Calculated properties

With rev-vdW-DF2, we obtain for a subsurface F interstitial in CoSi2(110) (Co/Si termination) (the most weakly bound atom of an adsorbed layer of 9.9 F atoms/nm² (8 per cell), with the others left on the surface, most stable site 2.15 to 4.3 Å deep) (remark: this method missed its lab check on pure metals; the layer reconstructs the surface, and other reconstructions may be lower; a host atom moved far off its site; reference state: metastable, as a structure with a displaced host atom lies lower) an energy difference ΔE with respect to F at the surface adsorption site of 2.85 eV.